Computed values

formula, case, functional, spin density integrated over the atom's Voronoi cell [electrons]
diamond cubic silicon, "complex formed by substitutional B and a Fe interstitial, charge 0, spin 3/2, about C3v symmetry, nucleus: Si with 4 Si at 2.35 to 2.36 Å, 4.62 Å from the atom with the most spin, mean of 3 alike", r2SCAN on HSE06 geometries, 0.009